DFT results

compound  space group  system  functional  calculated E_gap [eV]
SnHgSr  P6_3mc  -2% uniaxial strain parallel to [0001]  r²SCAN  0.00
beryllium peroxide  Pa-3  biaxial ε∥ = +1%, (001) plane  B1WC  6.03